First-principles data

An O atom (bonded to 3 Al at 1.76 to 1.83 Å; 2.9 Å from the defect's centre; 3.3 Å into the amorphous Al2O3 from the interface) at an O vacancy with added H (charge +3; 1.6 Å into the amorphous Al2O3 from the interface) in a stack of a-Al2O3 on (-201)-oriented β-Ga2O3 was studied in r2SCAN ΔSCF on HSE06 geometries (remark: atoms' shifts narrowly missed their lab check; one small model of the interface; the glass has partly ordered; includes a wider rearrangement of the stack; atoms move off their sites; the passivant doesn't stay bonded at the defect; includes this model's interface dipole), where its O 1s CLS vs. the mean O 1s line in pristine β-Ga2O3 equals 1.13 eV.
Within HSE06-D3(BJ)//r2SCAN+rVV10, the reaction Zr(dmae)2* + Hdmae(g) → Zr(dmae)3* + H* (on O) (dmae = 2-dimethylaminoethoxide) at a top Zr atom (originally bonded to 6 O) on m-ZrO2(-111), clean surface (1.33 nm² surface cell) (remark: not checked against measurements; a state may be metastable; crowded by its periodic images) is found to have a ligand uptake energy (negative = exothermic) of -1.16 eV.